Task: estimate the PBE result for HfTaV₄ (space group R-3m) (-3% biaxial strain in the (11-20) plane).
Answer: cell parameter along the c axis 24.65 Å, crystal density 10.03 g/cm³, average nearest-neighbor distance 2.611 Å, minimum first-shell distance around V 2.450 Å, distance from vanadium to the furthest atom in its first coordination sphere 3.091 Å and strain along the (11-20) plane normal 4.528 %